First-principles data

## clean amorphous Al$_{2}$O$_{3}$, surface Al atom (bonded to 3 O, and to Cl of the adsorbate; 0.5 Å below the adsorbate-free surface's top heavy atom) beside intact adsorbed AlCl3, surface coverage 0.90 nm⁻²
r²SCAN+rVV10 results
remark: one small patch, and a learned potential made the glass; partly dissociated, with a bond stretched by over 18%; a bond of the surface opens
shortest bond length Al-O: 1.74 Å
longest bond length Al-O: 1.78 Å
bond length Al-Cl (to the adsorbate): 2.18 Å